{"formula": "amorphous HfO₂ surface with OH at an areal density of 6.7 nm⁻²", "case": "surface O atom (bonded to 2 H and Hf; donating an H bond to O; 1.1 Å below the adsorbate-free surface's top heavy atom) beside reacted SiH3Cl (split into SiH3 (on O) and Cl (on Hf)), adsorption density 0.84 nm⁻²", "xc": "PBEsol ΔSCF on r²SCAN+rVV10 geometries", "remark": "its lab check passed, but had no case like this; one small patch, and a learned potential made the glass; other products may be lower", "binding energy E_b of the oxygen 1s level with respect to the vacuum level of the surface without adsorbates (calibrated to one measured line) [eV]": 537.80, "XPS chemical shift of O 1s from the substrate component [eV]": 3.29}
{"formula": "rock-salt magnesium oxide", "case": "complex of a Mg-site vacancy and a Ga-for-Mg substitution (V_Mg–Ga_Mg), lowest-energy structure taken separately for each charge", "xc": "HSE06", "remark": "not checked against measurements", "relaxation volume of the defect with charge 0 [Å3]": -0.1}
{"formula": "amorphous Ga-Zn oxide (Ga:Zn = 1:5)", "case": "O atom (bonded to 4 Zn; 3.08 Å from the defect) at an O vacancy with one H 2.6 Å away (charge -1; as H on metal; the missing O was bonded to 1 Ga and 2 Zn; the metals nearest to the vacant site are Zn at 1.4 Å, Zn at 1.5 Å, Zn at 1.8 Å, Ga at 2.5 Å and Zn at 2.9 Å)", "xc": "r2SCAN", "remark": "such values missed their lab check; a learned potential made the glass; it may ionize in a larger cell; metals trap two of the electrons, and in HSE06 such forms are almost never as stable as charge +1", "¹⁷O quadrupole coupling C_Q (eQV_zz/h) [MHz]": -1.80, "quadrupolar asymmetry parameter η_Q": 0.87}
{"formula": "amorphous multicomponent oxide with In, Ga and Zn cations in a mole ratio of 1:3:6", "case": "hydroxyl's O at interstitial H (charge +1)", "xc": "HSE06 on r²SCAN geometries", "remark": "such values missed their lab check; a learned potential made the glass; some sites aren't minima in HSE06; some sites include a lasting rearrangement of the glass", "unsigned ¹⁷O QCC (C_Q), avg. of 31 sites [MHz]": 5.43, "smallest absolute ¹⁷O NQCC (C_Q) of 31 oxygen sites [MHz]": 2.67, "largest absolute ¹⁷O NQCC (C_Q) of 31 oxygen sites [MHz]": 7.55, "1σ scatter of absolute ¹⁷O C_Q values over 31 sites [MHz]": 1.27, "¹⁷O C_Q magnitude (mean of the 7 sites with 1 Ga and 1 Zn neighbors) [MHz]": 6.16, "¹⁷O C_Q magnitude (mean of the 3 sites with 1 Ga and 2 Zn neighbors) [MHz]": 5.43}
{"formula": "bare bixbyite In2O3(111)", "case": "ligand transfer O* + SiF4 → O-SiF3* + F*, which hands F to a top In atom (originally bonded to 5 O), 1.78 nm² cell", "xc": "RPBE//r²SCAN+rVV10", "remark": "not checked against measurements; a higher saddle may lie on the way; the ligand ends on another atom; the saddle covers only a later part of the step; the saddle covers only part of the step", "E_b,rev [eV]": 0.99}
{"formula": "a-SiO₂ with 4.1 surface OH sites per nm²", "case": "band of the Si-O stretch of O bonded to Hf and Si (one mode per cell) at the reacting site after the step O-H* + O-Hf(OMe)3* → (O)2Hf(OMe)2* + MeOH (earlier: Hf(OMe)4 monomer binds at O-H and loses OMe as MeOH), cell area 1.5 nm²", "xc": "rev-vdW-DF2", "remark": "one small patch, and a learned potential made the glass; the product may have lower forms", "d_avg of the bonds involved in the stretching mode [angstrom]": 1.604}
{"formula": "boron phosphide (BP)", "sg": "F4̄3m", "case": "In_B substitutional defect at a 30° Shockley partial with P core, Burgers vector 1/6⟨112⟩, line along ⟨110⟩, glide plane (111), core structure: glide set, with its core atoms paired along the line, one defect per 12.8 Å of line", "xc": "r2SCAN", "shortest interatomic distance to In at the core in charge state 0 [angstrom]": 2.34, "net atomic charge of In at the dislocation core from Löwdin population analysis, charge state 0 [e]": 0.24, "distance r from the core center, most stable site, charge state 0 [angstrom]": 2.5, "percentage excess in Voronoi volume, in the pristine core, at its preferred site in charge state 0 [%]": 7.0}
{"formula": "hydrogen interstitial (H_i) in amorphous Sn-Zn oxide with Sn:Zn = 1:1", "case": "realization no. 5 of the 155-atom cell", "xc": "DD-PBE0", "remark": "a learned potential made the glass; not checked against measurements", "(+1/-1) transition level below the conduction band minimum (most stable site for each charge state, hydride only for charge -1) [eV]": -0.61, "energy of the conduction band minimum relative to the (+1/-1) transition level, between each charge state's most favourable site [eV]": -0.32}
{"formula": "non-crystalline In-Zn oxide of metal composition In:Zn = 2:1", "case": "O atom (bonded to 3 In and 1 Zn; 2.85 Å from the defect) at an O vacancy (charge 0; the missing O was bonded to 3 In; nearest metals In at 1.6 Å, In at 2.0 Å, In at 2.1 Å, Zn at 3.6 Å and Zn at 3.6 Å)", "xc": "r2SCAN", "remark": "not checked against measurements; a learned potential made the glass; with the core hole its sign may differ", "ΔE_B(O 1s, initial state) with respect to the pristine-film O average [eV]": 0.01, "initial-state O 1s core-level binding energy shift relative to the same atom in the defect-free structure [eV]": 0.05}
{"formula": "aqueous cleavage of the Si-Ge bond of Si(OH)-Ge at a corner of a ten-atom cage cut from silicon and capped with H, as on a (111) face, with Si elsewhere (a cluster model of SiGe) by HF", "case": "microsolvated by 3 extra waters, 1 mol/L etchant, associative route", "xc": "ωB97M-V/SMD//B3LYP-D4", "remark": "this method missed its lab check; the change with temperature is unreliable; rough, as its top isn't a saddle; ωB97M-V's barriers for Ge and SiGe are far above those from measured etch rates", "ΔG‡(80 °C, largest rise from reactants or any earlier minimum) [kJ mol⁻¹]": 73.9, "base-10 logarithm of the per-bond Eyring rate in s⁻¹ at 80 °C and an etchant concentration of 1 mol L⁻¹": 1.9}
{"formula": "amorphous In-Ga oxide (In:Ga = 1:2)", "case": "Ga atom (bonded to 5 O; 3.19 Å from the defect) at interstitial H (charge -1; as a hydroxyl; nearest metals Ga at 2.5 Å, Ga at 2.6 Å, In at 2.7 Å, In at 3.2 Å and Ga at 3.2 Å)", "xc": "HSE06 on r²SCAN geometries", "remark": "such values missed their lab check; a learned potential made the glass; metals trap two of the electrons, and in HSE06 such forms are almost never as stable as charge +1", "C_Q (e²qQ/h) of ⁷¹Ga [MHz]": 14.8}
{"formula": "H-passivated Si(100)-2×1 surface made up of H–Si–Si–H dimers", "case": "gain peak (mostly the antisymmetric C-H stretch of CH3 bonded to C; the higher in wavenumber of 2 such) in the infrared difference spectrum (after less before, reacting groups only, field normal to the surface, 20 cm-1 line width) of the step Si-H* + Hf(MeCp)2Me(OMe) → Si-Hf(MeCp)2(OMe)* + CH4, cell area 1.2 nm²", "xc": "r²SCAN+rVV10", "remark": "the product may have lower forms", "harmonic frequency ω [cm^-1]": 3107}